Simulation summary

At the r2SCAN meta-GGA level, Rb$_{3}$AgF$_{8}$ (P6$_{3}$mc, no. 186) shows a formation energy per atom of -1.96 eV/atom.
According to r2SCAN meta-GGA, Ta$_{6}$S (P$\bar{1}$, no. 2) has a formation energy per atom of -0.32 eV/atom.
According to r2SCAN+rVV10, CsIr$_{2}$Sb$_{2}$ (I4/mmm, no. 139) has a principal EFG component V$_{zz}$ at the Cs site of -7.37 ×10²¹ V/m², an electric field gradient asymmetry η at the cesium nucleus of 0.00, an absolute value of the nuclear quadrupole coupling constant of cesium of 0.611 MHz, a highest Cs NQR frequency of 0.131 MHz, a principal EFG component V$_{zz}$ at the Sb site of -11.3 ×10²¹ V/m² and an electric field gradient asymmetry η at the antimony nucleus of 0.00.
According to r2SCAN meta-GGA, La2NiRh3Sn4 (P-4m2) has a reflectance at a wavelength of 450 nm of 40 %, a reflectance at a wavelength of 550 nm of 49 %, a reflectance at a wavelength of 633 nm of 48 % and a reflectance at a wavelength of 650 nm of 48 %.
According to r2SCAN+rVV10, Na$_{3}$Bi$_{2}$NpTe$_{6}$ (C2/m, no. 12) has a Bi 6s orbital occupancy per atom of 2.0, a bismuth 6s band centre (filled states only, valence band top at zero) of -10.72 eV, a Bi 6p orbital occupancy per atom of 2.5, a Np 6d orbital occupancy per atom of 1.9, a Np 5f orbital occupancy per atom of 4.2 and a neptunium 5f band centre (filled states only, valence band top at zero) of -0.37 eV.
At the r2SCAN meta-GGA level, Mn$_{3}$Au$_{5}$ (P4/mmm, no. 123) shows a magnetization M of 0.00 μB/atom.
According to r2SCAN+rVV10, TlAg2AuBr6 (P1) has a mean Bader charge on thallium atoms of 0.70 e, a mean Bader charge on silver atoms of 0.51 e, a mean Bader charge on gold atoms of 0.54 e and a mean Bader charge on bromine atoms of -0.38 e.
According to r2SCAN meta-GGA, Nd$_{2}$Mn$_{3}$Cu$_{9}$P$_{7}$ (P$\bar{6}$, no. 174) has an avg. Bader vol. (Nd) of 18.1 Å³, an avg. Bader vol. (Mn) of 11.2 Å³, an avg. Bader vol. (Cu) of 11.8 Å³ and an avg. Bader vol. (P) of 18.3 Å³.